Computed values

transition-state theory on r²SCAN+rVV10 (no better than guessing on published processes) run on adsorbate-free Ru(0001) against model SiOCH (methylated a-SiO₂, 2.8 Si-bound CH₃ and 1.4 OH per square nanometre), initial uptake of bis(cyclopentadienyl)ruthenium after the inhibitor acetylacetone (enol) (100 Pa; a full layer wherever it stays), precursor pressure of 10 Pa (remark: this method missed its lab check on sticking probabilities; first steps on ideal surfaces, not a film's selectivity; one patch of a glass that a learned potential made; the slab may have a lower form; this approach missed its lab check on selectivity; uptake on Ru(0001) may be too high; uptake on SiOCH may be too low) finished: base-10 logarithm of the uptake rate on Ru(0001) relative to SiOCH at 150 °C = 13.5, base-10 logarithm of the uptake rate on Ru(0001) relative to SiOCH at 250 °C = 10.0, base-10 logarithm of the uptake rate on Ru(0001) relative to SiOCH at 350 °C = 7.7